Computed values

transition-state theory on rev-vdW-DF2//r2SCAN+rVV10 run on amorphous SiO2 with 4.1 OH per nm², tetrakis(tert-butoxo)hafnium adsorbed on a full inhibitor layer of acetic acid (bound by AcOH + OH* → C2H3O2* + H2O; 3.4 per nm²), 1.45 nm² cell, gas at 10 Pa (remark: not checked against measurements; one patch of a glass that a learned potential made; the slab has a lower form; with estimated vibrations) finished: lg θeq for molecular adsorption at 250 °C, with no reactions considered = -9.7